Simulation summary

compound	space group	method	bulk modulus B<sub>0</sub> [GPa]
Y<sub>3</sub>MgC	Pm-3m, no. 221	r2SCAN	70